First-principles data

We ran r2SCAN on SnNi₂Se₃(0001) surface in P3̄m1 (10.1 Å thick layer) and found that its density of states within about 0.2 eV of the Fermi level is 0.640 states/eV per atom.